Compound & Space group & Case & Functional & Remark & Result \\
\hline
zircon (ZrSiO4) & - & point defect C_O, μi = μi(pure element) for every species & r2SCAN with HSE06 band edges & not checked against measurements & formation energy with the Fermi level at midgap 8.89 eV; stable charge state q at midgap EF 0.00 e \\
cubic strontium titanate & - & point defect Ce_Sr, μi = μi(pure element) for every species & rev-vdW-DF2 with HSE06 band edges & not checked against measurements & formation energy with the Fermi level at midgap -2.37 eV; stable charge state q at midgap EF 2 e \\
arsenic triselenide & C2/m, #12 & point defect Te_Se, at the 4i position with 3 As nearest neighbours, average bond length 2.62 Å, with elemental reservoirs & r2SCAN+rVV10 with HSE06 band edges & a lower state may be missing; not checked against measurements & formation energy with the Fermi level at midgap 0.17 eV; stable charge state q at midgap EF 0.00 e \\
t-hafnium oxide & - & point defect Co_Hf, μi = μi(pure element) for every species & r2SCAN with HSE06 band edges & not checked against measurements & formation energy with the Fermi level at midgap 7.23 eV; stable charge state q at midgap EF -2 e \\
3R-molybdenum disulfide & R3m, #160 & point defect Bi_S, Wyckoff 3a site with 3 Mo neighbours, mean distance 2.40 Å, chemical potentials set to the elemental phases & HSE06 hybrid DFT & not checked against measurements & formation energy with the Fermi level at midgap 2.13 eV; stable charge state q at midgap EF -1 e; energy of formation for net charge -1 with the electron chemical potential at the VBM 2.78 eV \\
luzonite Ga0.75Al0.25As & - & point defect Si_i, ordered alloy, elemental reference states for all atomic chemical potentials & HSE06 hybrid DFT & a lower state may be missing; not checked against measurements & formation energy with the Fermi level at midgap 4.02 eV; stable charge state q at midgap EF 2 e; energy of formation for net charge +2 with the electron chemical potential at the VBM 2.35 eV; energy of formation for net charge 0 with the electron chemical potential at the VBM 4.19 eV; energy of formation for net charge -2 with the electron chemical potential at the VBM 7.43 eV \\
ordered Ga0.75Al0.25P & P-43m, #215 & point defect Mo_Ga, ordered alloy, at the chemical-potential limit that minimizes the defect formation energy, μ_Mo = -0.47 eV and μ_Ga = -0.1 eV referenced to the elements & r2SCAN with HSE06 band edges & not checked against measurements & formation energy with the Fermi level at midgap 2.86 eV \\
ferroelectric lithium tantalate & R3c, #161 & point defect Pt_Ta, μi = μi(pure element) for every species & r2SCAN with HSE06 band edges & not checked against measurements & formation energy with the Fermi level at midgap 9.50 eV; stable charge state q at midgap EF -1 e \\